Simulation summary

Calculations on GdAlH6 (R-3m) with r2SCAN yield a theoretical VBM–CBM gap of 2.72 eV.
Calculations on CaIr$_{2}$GeSi (I4mm) with HSE06 yield a theoretical VBM–CBM gap of 0.00 eV.
Calculations on Ra$_{2}$GeF$_{8}$ (C2/m) with HSE06 yield a theoretical VBM–CBM gap of 7.98 eV.
Calculations on Hf2CoIrSb2 (Pm) with HSE06 yield a theoretical VBM–CBM gap of 1.31 eV.